{"compound": "amorphous InGaZnO4 of low density (5.53 g/cm³)", "system": "O atom (bonded to 2 In, 1 Ga and 1 Zn; 3.95 Å from the defect) at an O vacancy holding one H (charge -1; as H on metal; the missing O was bonded to 4 In; nearest metals In at 1.9 Å, In at 2.0 Å, In at 2.5 Å, In at 2.7 Å and Ga at 3.6 Å)", "method": "r²SCAN", "remark": "such values missed their lab check; a learned potential made the glass; metals trap two of the electrons, and in HSE06 such forms are almost never as stable as charge +1; includes a lasting rearrangement of the glass; the sign means little, as η is near 1", "¹⁷O C_Q [MHz]": 2.47, "EFG asymmetry parameter η": 0.94}